ZnSe (R3m) by DFT (r2SCAN) => C11 108 GPa, C12 48.7 GPa, C13 37.3 GPa, C33 122 GPa, C44 25.7 GPa, C14 -3.5 GPa
Hf2TaNb5 (I4/mmm) by DFT (r2SCAN) => N(E_F) with SOC 1.43 per eV per atom, cohesive energy with SOC 6.36 eV/atom